Within LDA, Sr2CaBN3 (P4/mmm, no. 123) (remark: doubtful) is found to have a hole effective mass (harmonic mean over directions) of 0.618 mₑ.

FrSr2F5 (I4/mmm, no. 139) was studied in r2SCAN (remark: doubtful), where its hole effective mass (harmonic mean over directions) equals 3.496 mₑ.

K2O (potassium oxide) (P42/mnm, no. 136) was studied in OFR2 (remark: doubtful), where its hole effective mass (harmonic mean over directions) equals 3.990 mₑ.

BaScSe2F (P4/mmm) was studied in PBEsol, where its hole effective mass (harmonic mean over directions) equals 0.383 mₑ, its isotropic shear modulus μ (Hill approximation) equals 41.28 GPa, its Young's modulus E in the Hill approximation equals 102.8 GPa, its elastic constant C11 equals 132.4 GPa and its elastic constant C12 equals 35.79 GPa.

Within rev-vdW-DF2, Ra2SrHf2O7 (I4/mmm, no. 139) (remark: doubtful) is found to have a hole effective mass (harmonic mean over directions) of 1.624 mₑ.

Ba2SeH2 (P-3m1, no. 164) was studied in PBEsol, where its hole effective mass (harmonic mean over directions) equals 0.618 mₑ, its isotropic shear modulus μ (Hill approximation) equals 18.81 GPa, its Young's modulus E in the Hill approximation equals 47.66 GPa, its elastic constant C11 equals 56.68 GPa and its elastic constant C12 equals 19.28 GPa.

SrBiBS4 (C2/m, no. 12) was studied in r2SCAN, where its hole effective mass (harmonic mean over directions) equals 0.645 mₑ.

Within PBEsol, CsAuH2 (R-3m, no. 166) (remark: doubtful: it relaxed to a cell whose proportions differ from the given one's by over 8%) is found to have a hole effective mass (harmonic mean over directions) of 1.043 mₑ, an isotropic shear modulus μ (Hill approximation) of 1.52 GPa, a Young's modulus E in the Hill approximation of 4.29 GPa, an elastic constant C11 of 14.99 GPa and an elastic constant C12 of 9.37 GPa.

Within r2SCAN, Mg2PbS3 (P-3m1, no. 164) is found to have a hole effective mass (harmonic mean over directions) of 0.426 mₑ.

AgAl3P2Se2 (P-4m2, no. 115) was studied in r²SCAN+D3(BJ) (remark: doubtful), where its hole effective mass (harmonic mean over directions) equals 0.585 mₑ.

Rb3AlGa2O6 (C2/m, no. 12) was studied in HSE06 (remark: doubtful), where its hole effective mass (harmonic mean over directions) equals 1.411 mₑ.

Within TASK, Sc2Si4O11 (P-1, no. 2) (remark: doubtful) is found to have a hole effective mass (harmonic mean over directions) of 6.829 mₑ.

Within HSE06, K2AuAgS2 (C2/m, no. 12) (remark: doubtful) is found to have a hole effective mass (harmonic mean over directions) of 0.456 mₑ.

Within mTASK, Rb2ThAu2Se4 (C2/m, no. 12) (remark: doubtful) is found to have a hole effective mass (harmonic mean over directions) of 0.513 mₑ.

Within mBEEF, Lu2AlGaW2O12 (P-3, no. 147) (remark: doubtful) is found to have a hole effective mass (harmonic mean over directions) of 2.158 mₑ.

Li3TaS4 (P-43m, no. 215) was studied in PBEsol, where its hole effective mass (harmonic mean over directions) equals 1.976 mₑ, its isotropic shear modulus μ (Hill approximation) equals 6.64 GPa, its Young's modulus E in the Hill approximation equals 16.70 GPa, its elastic constant C11 equals 31.76 GPa and its elastic constant C12 equals 1.38 GPa.

Within PBEsol, Ra3BaO4 (Cmmm, no. 65) (remark: doubtful) is found to have a hole effective mass (harmonic mean over directions) of 0.875 mₑ.

Within vdW-DF3-opt1, Ag2InGaGeO6 (C2, no. 5) is found to have a hole effective mass (harmonic mean over directions) of 1.811 mₑ and an Ag2In2GeO6–Ag2Ga2GeO6 mixing energy (C2/m endmembers as reference) of 13.19 meV atom⁻¹.

Sr3CdS4 (Pm-3m, no. 221) was studied in r²SCAN+D4+SOC (remark: doubtful), where its hole effective mass (harmonic mean over directions) equals 0.363 mₑ.

Within r2SCAN, Ba3SrPb2S8 (C2) is found to have a hole effective mass (harmonic mean over directions) of 0.964 mₑ.

Within PBEsol, Ga3PAsSb (C222) (remark: doubtful: the gap is so narrow that the bands may be inverted) is found to have a hole effective mass (harmonic mean over directions) of 0.061 mₑ.

Cs4K3RbTe4 (P-43m) was studied in PBEsol (remark: doubtful), where its hole effective mass (harmonic mean over directions) equals 1.974 mₑ.

Within PBEsol, RbBeP (P-6m2, no. 187) is found to have a hole effective mass (harmonic mean over directions) of 0.451 mₑ, an isotropic shear modulus μ (Hill approximation) of 34.02 GPa, a Young's modulus E in the Hill approximation of 81.98 GPa, an elastic constant C11 of 125.3 GPa and an elastic constant C12 of 30.46 GPa.

RbNa2AgSO (Pmn21) was studied in LDA, where its hole effective mass (harmonic mean over directions) equals 1.891 mₑ.